Calculated properties

HfMo$_5$CN$_5$ (space group P3m1), -4.5% biaxial strain parallel to (11$\bar{2}$0) by DFT (PBEsol) => computed VBM–CBM gap 0.0 eV
ZnSnN$_2$ (space group P$\bar{4}$m2) by HSEsol => computed VBM–CBM gap 0.9 eV
CdPbSi2O7 (space group C2) by DFT (PBE) => computed VBM–CBM gap 1.4 eV
TiNi (space group P4/nmm), ε$_{biax}$ = +3% in the (001) plane, all other strains zero by DFT (PBEsol) => computed VBM–CBM gap 0.0 eV [lab value: unstrained TiNi (austenite, Pm-3m): band gap = 0 eV (metallic, no gap)]
YVAs$_2$ (space group P4/mmm) by rSCAN => computed VBM–CBM gap 0.0 eV
Zn$_3$InGaO$_6$ (space group R3m) by DFT (PBE) => computed VBM–CBM gap 1.1 eV [lab value: Zn3InGaO6 (amorphous): optical gap = 2.95 eV (298 K, nominal target composition, film Zn content differs, Tauc plot)]
Hf4SSe7 (space group P3m1), -1% biaxial strain in the (0001) plane by rev-vdW-DF2 => computed VBM–CBM gap 0.3 eV
BeSe (space group P4$_2$/mnm) by GW (G0W0 from PBE) => computed VBM–CBM gap 4.1 eV [lab value: BeSe (F-43m): band gap = 4.2 eV]
Mg2TlInH6 (space group P4/mmm) by HSE06@PBE => computed VBM–CBM gap 0.6 eV
HfSnO2Te2 (space group Cmmm), at 16 GPa by DFT (PBE) => computed VBM–CBM gap 0.0 eV
c-ZrO$_2$ by HSE06 hybrid DFT => computed VBM–CBM gap 5.0 eV [lab value: band gap = 5.7 eV (cubic)]
Pt$_2$Ni$_6$GeSi$_7$ (space group Pm), ε$_{biax}$ = -3% in the (001) plane, all other strains zero by DFT-LDA => computed VBM–CBM gap 0.0 eV
Rb$_3$Cl$_2$Br (space group P$\bar{6}$m2), uniaxial strain ε = +1.2% along [0001] by PBE+D3(BJ) => computed VBM–CBM gap 4.2 eV
ZrSiO$_4$ (space group P6$_3$mc) by DFT (PBEsol) => computed VBM–CBM gap 5.0 eV [lab value: ZrSiO4 (amorphous): band gap = 6.0 eV]
TeI$_2$ (space group P4$_2$/mnm), 0.5 GPa by r2SCAN+D3(BJ) => computed VBM–CBM gap 0.8 eV
MnPtNi$_2$ (space group Pmm2), -1% biaxial strain parallel to (001) by DFT-LDA => computed VBM–CBM gap 0.0 eV